Simulation summary

Formula, Space group, System, Functional, Remark, Result
gas-phase ion-pair formation e⁻ + In(NEtMe)2 → In(NEtMe)⁻ + NEtMe⁺ (rearranged) + e⁻, -, -, B2GP-PLYP-D3(BJ)//ωB97X-D3(BJ), not checked against measurements, thermochemical threshold energy at 0 K 5.72 eV
"electron-induced cleavage of a free Rh(SiH3)(CO) molecule into neutral Rh(CO), the SiH3⁺ fragment ion and 2 outgoing electrons", -, -, r2SCAN-D4//ωB97X-D3(BJ), not checked against measurements, thermochemical threshold energy at 0 K 11.31 eV
clean (-111) surface of monoclinic HfO2, -, "ordered monolayer of the thiol C6HF5S (R-SH → RS* + H*, R = pentafluorophenyl, H* on a surface anion), 3.44 molecules per nm², 3 per cell", BEEF-vdW on rev-vdW-DF2 geometries, this kind of calculation missed its lab check; such changes were mostly too negative, "change in work function on coating (the step in the vacuum level, with no band bending) 1.01 eV"
"one Mo adatom on 6% biaxially tensile-strained free-standing monolayer 1H-MoS2 with two S vacancies, one on each face, as near as they can be", -, -, RPBE on r2SCAN+rVV10 geometries, the same calculation in r2SCAN+rVV10 missed its lab check, "binding energy (at its deepest site, against the free atom, positive if bound) 4.51 eV; energy relative to the free atom (at the transition state for passing through) -3.33 eV; energy relative to an adatom on the pristine sheet (at its deepest site) -3.14 eV; energy relative to an adatom on the pristine sheet (at the transition state for passing through) -1.96 eV"
tantalum, Im-3m, "step along [1-10] on the (110) surface, unreconstructed, one layer high, from the vicinal (3 3 -2) surface with terraces 4.9 Å wide", RPBE on rescaled PBEsol geometries, the same calculation in r2SCAN+rVV10 missed its lab check, step formation energy per period 809 meV; step formation energy per length 171.3 meV/Å
the reaction Al(acac)(CH3)2* → Al(acac)(CH3)* + CH3* on Al/Sc-terminated Al3Sc(111), -, acac: acetylacetonate, r2SCAN+rVV10//rev-vdW-DF2, this method puts whole depositions too far uphill, reaction energy (each species adsorbed separately) -0.05 eV
Ba2Mg17, R-3m, r2SCAN structure, PBEsol + Boltzmann transport with a constant mean free path, not checked against measurements, "transverse orbital magnetoresistance Δρ/ρ (averaged over three axes, with field times mean free path at 100 T nm) 12 %; transverse orbital magnetoresistance Δρ/ρ (averaged over three axes, with field times mean free path at 1000 T nm) 210 %; longitudinal orbital magnetoresistance Δρ/ρ (averaged over three axes, with field times mean free path at 100 T nm) 6.5 %; longitudinal orbital magnetoresistance Δρ/ρ (averaged over three axes, with field times mean free path at 1000 T nm) 69 %"
ligand dissociation step on Al-terminated gamma-TiAl(110) (Al(N(CH3)2)Br2* → AlBr2* + N(CH3)2*), -, -, harmonic transition-state theory on optB88-vdW//rev-vdW-DF2, the same calculation in rev-vdW-DF2 missed its lab check on barriers, "log10 of the forward rate constant in s⁻¹ (200 °C) 4.5; log10 of the forward rate constant in s⁻¹ (300 °C) 6.1; log10 of the forward rate constant in s⁻¹ (400 °C) 7.2; log10 of the backward rate constant in s⁻¹ (300 °C, per site at unit coverages) 8.5; log10 of the reaction probability per collision from the gas (300 °C) 0.0"
reaction GaFBr(g) + e⁻ → GaF⁺(g) + Br(g) + 2e⁻, -, -, ωB97M-V//ωB97X-D3(BJ), not checked against measurements, thermochemical threshold energy at 0 K 11.82 eV
hydroxylated monoclinic ZrO2(-111) with 4.5 bridging OH/nm², -, "reaction O-H* + MoO2Cl2 → O-MoO2Cl* + HCl (first ligand exchange), 1.33 nm² cell", transition-state theory on rev-vdW-DF2//r2SCAN+rVV10, r2SCAN+rVV10 missed its lab check on barriers, "log10 of the rate constant of crossing the barrier in s⁻¹ (from the adsorbed state, 100 °C) 7.6; log10 of the rate constant of crossing the barrier in s⁻¹ (from the adsorbed state, 200 °C) 8.6; log10 of the rate constant of crossing the barrier in s⁻¹ (from the adsorbed state, 300 °C) 9.3; log10 of the rate constant of crossing the barrier in s⁻¹ (from the adsorbed state, 400 °C) 9.8"
unsupported (100) thin film of fluorite-structured CeO2 (Fm-3m) with 6 cation layers, -, with 1 H2O taken up on each face per 29 Å² cell, LDA on r2SCAN+rVV10 geometries, not checked against measurements; sensitive to the arrangement of H, magnitude of the difference between its faces' vacuum levels 0.00 eV
free-standing 2H-MoSe2 monolayer with Ni at the Mo site, -, -, r2SCAN+rVV10, such values missed their lab check, transition level above valence band (+1/0) 0.09 eV; transition level below conduction band (+1/0) 1.48 eV; transition level relative to the vacuum level (+1/0) -5.49 eV; transition level above valence band (0/-1) 1.08 eV; transition level below conduction band (0/-1) 0.49 eV; transition level relative to the vacuum level (0/-1) -4.50 eV
Σ13 (111) twist grain boundary in diamond-cubic Si, -, -, DFT (r2SCAN), -, shortest Si-Si distance 2.29 Å
lone rhodium adatom at an A step on Rh(111) whose edge has magnesium in every second site, -, -, transition-state theory on RPBE with PBEsol's prefactor, "the same calculation in r2SCAN+rVV10 missed its lab check on barriers; the adatom is metastable, as it's lower once it enters or rearranges the surface; the added element's arrangement is assumed", rate per path of hopping along the step's foot (25 °C) 0.71 s⁻¹; rate per path of hopping along the step's foot (100 °C) 260 s⁻¹; rate per path of hopping along the step's foot (250 °C) 210000 s⁻¹; rate per path of hopping along the step's foot (400 °C) 9e+06 s⁻¹
θ-CuAl2(110)/Cl (3.3 nm⁻²)/θ-CuAl2(110) junction with Al termination below and Al2 termination above, -, "listed from the bottom up, close-packed rows parallel", PBEsol + Landauer transport, the same calculation in r2SCAN missed its lab check on sharp joins of pure metals; an idealized interface; may not be converged; a lower structure may exist, specific resistance 1.32 fΩ m²; mean electron reflection probability 54.8 %; Landauer conductance per area 0.4169 ×10¹⁵ S/m²
F-terminated α-Al2O3(0001) with a bridging F coverage of 15.3 nm⁻², -, "Si atom (in SiH2; bonded to 2 H, and to F and Al of the surface) of reacted SiH2 (turned into FH2Si (with F from the slab, on Al)), coverage 0.73 per nm²", PBEsol ΔSCF on r2SCAN+rVV10 geometries, "its lab check passed, but had no case like this; other products may be lower", "core-level Si 2p3/2 binding energy (from the vacuum level of the adsorbate-free surface, calibrated to one measured line) 106.53 eV"
Σ51 (551)[1-10] symmetric tilt grain boundary in CsCl-type NiAl, -, -, RPBE, not checked against measurements; may depend on the cell's size, grain boundary energy 1.090 J/m²
2H-WS2, P63/mmc, P on W's site, DD-RSH-CAM, this charge state isn't settled, "distance from the P atom to its nearest neighbour, S (charge -2) 2.28 Å; displacement of the P atom from the lattice site (charge -2) 0.55 Å"
a-SiO2 (4.1 OH/nm²), -, "tricarbonyl(trimethylenemethane)ruthenium adsorbed on a full inhibitor layer of butanoic acid (bound by nPrCOOH + OH* → C4H7O2* + H2O; 3.4 per nm²), 1.45 nm² cell, gas at 10 Pa", transition-state theory on r2SCAN+rVV10, not checked against measurements; one patch of a glass that a learned potential made; the slab has a lower form; with estimated vibrations, "log10 of the equilibrium fractional coverage by the intact molecule, ignoring reactions (250 °C) -7.8"
In2O3 in the amorphous state, -, "O atom (neighbours In at 2.11 Å (which has 5 O), In at 2.22 Å (6 O), In at 2.23 Å (6 O), In at 2.26 Å (6 O)), defect-free, quenched sample 1", LAK ΔSCF on r2SCAN geometries, not checked against measurements; a learned potential made the glass, core-level O 1s binding-energy shift (relative to its element's mean in the defect-free film) -0.07 eV
free-standing (100) film of 2 cation layers cut from body-centred tetragonal (P42/mnm) GaN, -, "indexed on a 5.5 × 5.5 × 3.2 Å cell, bare", r2SCAN on r2SCAN+rVV10 geometries, not checked against measurements, surface energy (mean of both faces) 1.2 J/m2; energy relative to the bulk wurtzite (P63mc) phase 744.7 meV per cation; energy of the crystal that it was cut from relative to the bulk wurtzite (P63mc) phase 112.8 meV per cation; magnitude of the difference between its faces' vacuum levels 0.00 eV
InAuCa, Pnma, "r2SCAN structure, axes b < a < c", hybrid DFT (HSE06), -, ballistic conductance per area (across the (111) plane) 0.366 ×10¹⁵ S/m²
"polar orthorhombic (Pca21) HfO2 with Al on 3.12% of the cation sites, Sc on 3.12% of the cation sites and compensating vacancies on 1.56% of the O sites", -, "stress-free, one quasi-random Hf30AlScO63 cell, uniform polarization reversal with oxygen crossing the cation planes, through Pbcm", r2SCAN+rVV10, -, volume per cation site (at the transition state) 32.13 Å³; calculated band gap (at the transition state) 3.8 eV
"TiO2(110) (rutile, chlorinated, terminal Cl: 2.6 nm⁻², bridging Cl: 2.6 nm⁻²)", -, "etch step *TiCl2 + *O + HF(g) + HF(g) → *TiCl2-F + *O-H + HF(g) (HF splitting its H-F bond over TiCl2 and O, with a second HF as the proton's relay), at a site where one Ti atom starts bonded to O at 1.83, O at 1.84, O at 1.96, O at 2.01, Cl at 2.47, Cl at 2.50 Å, 1.15 nm² cell", HSE06-D3(BJ)//r2SCAN+rVV10, not checked against measurements; includes the strain of a crowded layer; sensitive to the slab's thickness, co-adsorption energy of both molecules before reaction (negative if bound) -1.71 eV
reaction Ni(CH2CHCH2)2(g) + 2 SiH3CH3(g) → NiSi2(s) + 2 CH3CHCH2(g) + H2(g) + 2 CH4(g), -, -, ωB97M(2) with measured sublimation enthalpies and rev-vdW-DF2's formation energy of the solid, the same calculation in ωB97M-V missed its lab check, reaction enthalpy at 298 K -2.31 eV
the reaction CHNH* → CH* + NH* on Mo(111), -, -, optB88-vdW//rev-vdW-DF2, not checked against measurements, reaction energy (each species adsorbed separately) -0.88 eV
reaction Ru(EtCp)2* → Ru(cyclo[C(CHCH3)CHCHCHCH])(EtCp)* + H* on Al-terminated RuAl(100), -, -, harmonic transition-state theory on r2SCAN+rVV10//rev-vdW-DF2, the same calculation in rev-vdW-DF2 missed its lab check on barriers, log10 of the forward rate constant in s⁻¹ (200 °C) 1.1; log10 of the forward rate constant in s⁻¹ (300 °C) 3.1; log10 of the forward rate constant in s⁻¹ (400 °C) 4.5; log10 of the reaction probability per collision from the gas (300 °C) -7.9
amorphous In-Ga-Zn-O (In:Ga:Zn = 3:1:2), -, "O atom (bonded to 2 In and 1 Zn; 2.77 Å from the defect) at an O vacancy holding one H (charge -1; as H on metal; the missing O was bonded to 3 In and 1 Zn; nearest metals Zn at 1.7 Å, In at 2.1 Å, In at 2.4 Å, In at 2.5 Å and In at 3.5 Å)", LAK on r2SCAN geometries, "such values missed their lab check; a learned potential made the glass; it may ionize in a larger cell; metals trap two of the electrons, and in HSE06 such forms are almost never as stable as charge +1", quadrupole coupling C_Q of ¹⁷O 5.32 MHz
ferroelectric Pca2_1 Hf0.5Zr0.5O2(111) film sandwiched between Ru(0001) electrodes under short-circuit conditions, -, "6 cation planes thick, ordered alloy, hcp Ru strained to fit the film, abrupt single-domain model, polarization counted from cubic fluorite, with 1/4 O added for each outermost cation at its top interface, polarized toward the top interface", PBEsol with a finer k-mesh on r2SCAN+rVV10 geometries, the same calculation in HSE06 missed its lab check, electron barrier (interface that the polarization points away from) 1.57 eV; electron barrier (interface that the polarization points toward) 1.71 eV; hole barrier (interface that the polarization points away from) 2.46 eV; hole barrier (interface that the polarization points toward) 2.32 eV
one Ti atom on a perfect GaS monolayer without a substrate, -, -, rev-vdW-DF2 on r2SCAN+rVV10 geometries, "not checked against measurements; a trap on the path costs more to leave; the highest hop lies on one face, not in the crossing; this method shows no barrier at that structure", barrier to pass through the sheet from where it lands -0.01 eV
reduced-density amorphous InGaZnO4 (ρ = 5.53 g cm⁻³), -, "In atom (bonded to 4 O; 3.16 Å from the defect) at an O vacancy (charge +2; the missing O was bonded to 1 In, 1 Ga and 1 Zn; nearest metals Zn at 2.4 Å, In at 2.5 Å, Ga at 2.7 Å, Zn at 3.0 Å and In at 3.2 Å)", LAK on r2SCAN geometries, "such values missed their lab check, which had only other elements; a learned potential made the glass", quadrupole coupling C_Q of ¹¹⁵In 273 MHz
otherwise H-terminated Si(001)-(2×1), -, "reaction Ge2H6(g) → GeH3* + GeH3* (dissociative adsorption; GeH3 goes to the Si atom and GeH3 to the P atom) at the two atoms of one dimer (bare Si and bare P), 2.36 nm² cell", transition-state theory on HSE06-D3(BJ)//r2SCAN+rVV10 with a ωB97M-V cluster correction, r2SCAN+rVV10 missed its lab check on barriers, "log10 of the rate of crossing the barrier in s⁻¹ (from the gas at 1 Torr, per free site, 400 °C) 0.1; log10 of the rate of crossing the barrier in s⁻¹ (from the gas at 1 Torr, per free site, 600 °C) 0.7; log10 of the rate of crossing the barrier in s⁻¹ (from the gas at 1 Torr, per free site, 800 °C) 1.0; log10 of the rate of crossing the barrier in s⁻¹ (from the gas at 1 Torr, per free site, 1000 °C) 1.3; log10 of the rate constant of crossing the barrier in s⁻¹ (from the adsorbed state, 400 °C) 7.0; log10 of the rate constant of crossing the barrier in s⁻¹ (from the adsorbed state, 600 °C) 8.3"